First-principles data

According to r²SCAN, PdPt3Si4 [Pm] has an electronic density of states near the Fermi level (within about 0.4 eV) of 0.238 states/eV per atom.
According to r²SCAN, Ta6AgAu [P4/mmm] has an electronic density of states near the Fermi level (within about 0.4 eV) of 0.858 states/eV per atom.
According to LDA, Ag6 Bi1 Sb1 Se4 Te4 [P1] has an electronic density of states near the Fermi level (within about 0.4 eV) of 0.462 states/eV per atom.
According to rMS-RPBEl, Ge1 Mn1 Sn1 [I4mm] (spins parallel) has an electronic density of states near the Fermi level (within about 0.4 eV) of 0.481 states/eV per atom, a DOS spin polarization near EF of -15.94 % and a maximum spin magnetic moment on a single atom of 2.906 μB.